Within r2SCAN+rVV10, the (100) surface of Hf4In5Al (space group P4/m) is found to have an electron work function of 4.11 eV.
Within r2SCAN, a ScBC(11-24) slab (space group P6₃/mmc) is found to have an electron work function of 3.15 eV.
The (110) surface of SrNi5P2 (space group Immm) was studied in r2SCAN, where its electron work function equals 3.15 eV.
Within r2SCAN, a ZrGeSi(010) slab (space group Cmcm) is found to have an electron work function of 4.19 eV.
Within r2SCAN, a Hf₂Cr₂C₃(001) slab (space group C2/m) is found to have an electron work function of 3.91 eV.
Within r2SCAN, an Ir₂Pd(001) slab (space group Immm) is found to have an electron work function of 4.87 eV.
Within r2SCAN, a LiTb₂Pd₅(100) slab (space group I4/mmm) is found to have an electron work function of 3.63 eV.
a half-Heusler YNiSb(100) slab (NM calculation) was studied in r2SCAN, where its electron work function equals 3.35 eV.
The (010) surface of Pd2Cu5 (space group C2/c) was studied in r2SCAN, where its electron work function equals 4.84 eV.
Within r2SCAN, a Pt₅Be₃(103) slab (space group P4/mmm) is found to have an electron work function of 5.17 eV.
In the lab, VSi2 (P6222) shows a work function of 3.2 eV (298 K). Within r2SCAN, a hexagonal vanadium disilicide(11-21) slab is found to have an electron work function of 4.42 eV.
a Ti₄VGe₃(10-12) slab (space group P-31m) was studied in r2SCAN, where its electron work function equals 4.26 eV.